Calculated properties

At the optPBE-vdW level, HfZrSe2Te2 (Cm, no. 8) (under biaxial strain of +1.5% in the (100) plane) shows a volume of 30 Å3/atom. According to OFR2, Al2W5 (R-3m, no. 166) has a volume of 15 Å3/atom. According to HSE12s, Rh2PdZn3 (P4/mmm, no. 123) has a volume of 14 Å3/atom. At the r²SCAN level, Cs4Ca4SbPAs2 (I4mm, no. 107) shows a largest normal-mode wavenumber at the simulation cell's Brillouin-zone center of 248.7 1/cm and a mixing energy relative to Cs2Ca2PAs and Cs2Ca2SbAs in the P4mm structure of 1.532 meV per atom. At the GGA-PBEsol level, PdCu2In (P4/mmm, no. 123) shows a direction-averaged ρλ of 8.819 10⁻¹⁶ Ω m², a basal-plane ρλ of 8.620 10⁻¹⁶ Ω m², a ρλ product along [001] of 9.246 10⁻¹⁶ Ω m², a ν_VRH of 0.355, a polycrystalline P-wave velocity of 4.568 km/s and a shear sound speed (polycrystalline) of 2.165 km/s. According to DFT-LDA, SrZn2GeP (I4mm, no. 107) has a DOS near EF (about ±0.2 eV) of 0.216 states/eV per atom. At the HSE level, HfTiMoZn (F-43m, no. 216) shows a bulk modulus B0 of 150 GPa. According to GGA-PBEsol, VTi3C4 (I4/mmm) has a formation enthalpy of -0.8 eV/atom. According to SevenNet-0 (machine-learned potential), YScGe2 (Pm, no. 6) has a volume of 21 Å3/atom. At the mBEEF level, wurtzite MgTe (under 2 GPa pressure) shows a theoretical minimum vertical band gap of 3.695 eV. Experiment gives MgTe (β, wurtzite, P63mc) at ambient pressure a band gap of 3.49 eV (direct). At the GGA-PBEsol level, Ca3PBr3 (Pm-3m, no. 221) (uniaxial [001] strain of -1.5%) shows a static dielectric constant of 11. At the PET-MAD-S 1.6 (machine-learned potential) level, SnGe8C3 (Pmm2, no. 25) (remark: without LO-TO splitting) shows a highest Γ-point phonon frequency of 683 1/cm. According to r²SCAN, TiMoSi (P-62m, no. 189) (remark: doubtful) has a resistivity ρ at 300 K of 149 uOhm cm. At the r²SCAN+SOC level, VMo3Cu4Al4 (I4mm, no. 107) (under 16 GPa pressure) shows a volume of 13 Å3/atom. At the DFT-LDA level, ScHf2B6 (P6/mmm, no. 191) shows a theoretical Eg of 0.0 eV. According to HLE17, HfAuAl (F-43m, no. 216) (under biaxial strain of -0.5% in the (001) plane) has a theoretical Eg of 0.4 eV. At the r²SCAN+D3(BJ) level, AgNCO (P21/m, no. 11) (uniaxial [100] strain of -4.5%) shows a largest Ag–ligand distance in the first coordination shell of 2.116 Å and a mean transverse normal strain of 1.141 %. At the M05-2X level, CaAgAs (F-43m, no. 216) (lattice parameters set to CaAgSb values) shows a theoretical Eg of 2.1 eV. According to PET-OMAD-S (machine-learned potential), Y2ZrAs3 (I4/mmm, no. 139) has a bulk modulus B0 of 93 GPa. At the r²SCAN level, SrCaMgPAs (Cmc21, no. 36) (under 0.5 GPa pressure) (remark: without LO-TO splitting) shows a highest Γ-point phonon frequency of 342 1/cm. At the HISS level, CdZr2N (R-3m, no. 166) (lattice parameters set to MgZr2N values) shows a theoretical Eg of 0.0 eV. At the GGA-PBEsol level, Al2CO (P-4m2, no. 115) shows a lowest Γ-point phonon frequency excluding acoustic modes (imaginary reported as negative) of 300.2 1/cm, a κl,avg (300 K) of 54.34 W/m·K, a basal-plane (⊥ c) lattice thermal conductivity at room temperature of 61.27 W/m·K, a lattice thermal conductivity κL along c at room temperature of 40.47 W/m·K and a lattice thermal conductivity (κxx + κyy + κzz)/3 at room temperature with one isotope per element of 54.44 W/m·K. At the GGA-PBEsol level, Ru5PdSi4 (P4/mmm, no. 123) (lattice parameters set to Ru5GeSi4 values) shows a DOS near EF (about ±0.2 eV) of 0.666 states/eV per atom. According to MS-PBEl, LuHBr2 (P63/mmc, no. 194) has an average electron effective mass of 0.84 mₑ.